With r2SCAN, we obtain for a Ga atom (bonded to 4 O; 3.47 Å from the defect) at an O vacancy holding one H (charge -1; as H on metal; the missing O was bonded to 3 Ga; nearest metals Ga at 1.5 Å, Ga at 1.5 Å, Ga at 1.8 Å, Ga at 3.3 Å and Ga at 3.5 Å) in gallium zinc oxide (amorphous, 5 Ga per 1 Zn) (remark: such values missed their lab check; a learned potential made the glass; metals trap two of the electrons) a ⁷¹Ga quadrupolar coupling constant C_Q of -16.6 MHz and an EFG asymmetry parameter η of 0.87. Calculations on a Ga atom (bonded to 4 O at 1.80 to 1.85 Å) in a-In–Ga–Zn–O with cation ratio In:Ga:Zn = 2:3:1 (defect-free, quenched sample 4) with r2SCAN (remark: such values missed their lab check; a learned potential made the glass) yield a ⁷¹Ga quadrupolar coupling constant C_Q of -9.9 MHz and an EFG asymmetry parameter η of 0.16. With LAK on r²SCAN geometries, we obtain for a Ga atom (bonded to 4 O; 2.99 Å from the defect) at an O vacancy holding two H (charge +2; as one H on metal and a hydroxyl; the missing O was bonded to 2 In and 1 Ga; nearest metals Ga at 1.9 Å, In at 2.7 Å, Ga at 3.0 Å, Ga at 3.2 Å and In at 3.4 Å) in indium gallium oxide (amorphous, 1 In per 2 Ga) (remark: such values missed their lab check; a learned potential made the glass) a ⁷¹Ga quadrupolar coupling constant C_Q of 23.6 MHz. Calculations on a Ga atom (bonded to 6 O at 1.84 to 2.12 Å) in amorphous In-Ga-Zn oxide (In:Ga:Zn = 1:4:1) (defect-free, quenched sample 8) with HSE06 on r²SCAN geometries (remark: such values missed their lab check; a learned potential made the glass) yield a ⁷¹Ga quadrupolar coupling constant C_Q of -27.0 MHz. With r2SCAN, we obtain for a Ga atom (bonded to 4 O; 3.78 Å from the defect) at an O vacancy holding two H (charge 0; as two H on metals; the missing O was bonded to 2 Ga and 1 Zn; nearest metals Ga at 1.7 Å, Ga at 2.0 Å, Zn at 2.4 Å, Zn at 3.0 Å and Zn at 3.3 Å) in gallium zinc oxide (amorphous, 1 Ga per 1 Zn) (remark: such values missed their lab check; a learned potential made the glass; the sign means little, as η is near 1) a ⁷¹Ga quadrupolar coupling constant C_Q of 12.8 MHz and an EFG asymmetry parameter η of 0.94. Calculations on a Ga atom (bonded to 5 O; to 4 O without the defect; 2.79 Å from the defect) at an O vacancy holding one H (charge +1; as H on metal; the missing O was bonded to 3 Ga; nearest metals Ga at 1.6 Å, Ga at 2.8 Å, Ga at 3.0 Å, Ga at 3.1 Å and Ga at 3.3 Å) in non-crystalline Ga₂O₃ with HSE06 on r²SCAN geometries (remark: such values missed their lab check; a learned potential made the glass) yield a ⁷¹Ga quadrupolar coupling constant C_Q of 22.9 MHz. Calculations on a Ga atom (bonded to 4 O at 1.85 to 1.89 Å) in gallium zinc oxide (amorphous, 2 Ga per 1 Zn) (defect-free, quenched sample 6) with r2SCAN (remark: such values missed their lab check; a learned potential made the glass) yield a ⁷¹Ga quadrupolar coupling constant C_Q of 12.7 MHz and an EFG asymmetry parameter η of 0.51. With LAK on r²SCAN geometries, we obtain for a Ga atom (bonded to 4 O; 3.70 Å from the defect) at an O vacancy (charge +2; the missing O was bonded to 1 In and 2 Ga; nearest metals Ga at 2.1 Å, In at 2.3 Å, Ga at 3.1 Å, Ga at 3.5 Å and In at 3.6 Å) in indium gallium oxide (amorphous, 1 In per 5 Ga) (remark: such values missed their lab check; a learned potential made the glass) a ⁷¹Ga quadrupolar coupling constant C_Q of 30.8 MHz.